{"compound": "beta-Si3N4", "space_group": "P63/m", "system": "P on Si's site, charge -2, spin 1/2, about C1 symmetry", "method": "hybrid DFT (HSE06)", "remark": "this charge is never the stable one", "total net spin on nitrogen atoms [electrons]": 0.32, "total net spin on phosphorus atoms [electrons]": 0.57, "total net spin on silicon atoms [electrons]": 0.11}
{"compound": "Si2N2O", "space_group": "No. 36", "system": "V_O-V_O associate, charge -1, spin 1/2, about Cs symmetry", "method": "r²SCAN on HSE06 geometries", "total net spin on nitrogen atoms [electrons]": 0.27, "total net spin on oxygen atoms [electrons]": 0.03, "total net spin on silicon atoms [electrons]": 0.70}
{"compound": "wurtzite ZnO", "system": "N_O-V_Zn associate, charge +1, spin 1, about C1 symmetry", "method": "r²SCAN on HSE06 geometries", "total net spin on nitrogen atoms [electrons]": 0.84, "total net spin on oxygen atoms [electrons]": 0.97, "total net spin on zinc atoms [electrons]": 0.19}